DFT results

Crystal, Space group, System, Method, Result
NiAuIn, Imma, "+3% uniaxial strain along [010], other dimensions held", DFT-r2SCAN, density of electronic states g(E) within roughly 0.2 eV on either side of the Fermi level 0.406 states/eV per atom; strain energy 6.611 meV per atom; tension-positive uniaxial stress 3.799 GPa
HfZr2Al, I4/mmm, -, DFT-PBEsol, density of electronic states g(E) within roughly 0.2 eV on either side of the Fermi level 0.830 states/eV per atom; mean Fermi velocity ⟨vF⟩ 3.350 10⁵ m/s; Hill shear modulus 54.87 GPa; aggregate Young's modulus Y (VRH) 140.6 GPa; elastic tensor component C11 153.7 GPa; elastic tensor component C12 100.7 GPa
NiAs-type AuSn, -, "+2.4% biaxial strain in the (0001) plane, other dimensions held", DFT-HSE06, density of electronic states g(E) within roughly 0.2 eV on either side of the Fermi level 0.329 states/eV per atom; mean Fermi velocity ⟨vF⟩ 11.50 10⁵ m/s; avg. in-plane stress (+ = tension) 3.486 GPa
MoCuAl2, P4/mmm, -, HISS, density of electronic states g(E) within roughly 0.2 eV on either side of the Fermi level 0.174 states/eV per atom; electron spin polarization in an energy window around EF 24.08 %; Hill shear modulus 103.7 GPa; aggregate Young's modulus Y (VRH) 256.4 GPa; elastic tensor component C11 285.4 GPa; elastic tensor component C12 92.04 GPa
NbNiSi, I4/mmm, -, DFT-PBEsol, density of electronic states g(E) within roughly 0.2 eV on either side of the Fermi level 0.651 states/eV per atom; Hill shear modulus 124.2 GPa; aggregate Young's modulus Y (VRH) 313.3 GPa; elastic tensor component C11 338.4 GPa; elastic tensor component C12 162.6 GPa; elastic tensor component C13 138.4 GPa
TiRhAl, P6_3/mmc, -, DFT (LDA), density of electronic states g(E) within roughly 0.2 eV on either side of the Fermi level 0.703 states/eV per atom
MnNiAl, P4/nmm, -, DFT-HSE06, density of electronic states g(E) within roughly 0.2 eV on either side of the Fermi level 0.482 states/eV per atom; Hill shear modulus 98.51 GPa; aggregate Young's modulus Y (VRH) 252.3 GPa; elastic tensor component C11 278.5 GPa; elastic tensor component C12 134.8 GPa; elastic tensor component C13 158.2 GPa
VMo5Al2, P-4m2, -, SOGGA11, density of electronic states g(E) within roughly 0.2 eV on either side of the Fermi level 0.380 states/eV per atom
full-Heusler ScNi2In, -, -, TPSS, density of electronic states g(E) within roughly 0.2 eV on either side of the Fermi level 0.609 states/eV per atom; mean Fermi velocity ⟨vF⟩ 4.940 10⁵ m/s
Cu5Ni, P4/mmm, -, AM05, density of electronic states g(E) within roughly 0.2 eV on either side of the Fermi level 0.473 states/eV per atom
Mo2Cu3Ag3, Amm2, on the lattice of Mo2Ru3Ag3, DFT-HSE06, density of electronic states g(E) within roughly 0.2 eV on either side of the Fermi level 0.657 states/eV per atom
Ta5Ru, P4/mmm, -, LDA+SOC, density of electronic states g(E) within roughly 0.2 eV on either side of the Fermi level 0.746 states/eV per atom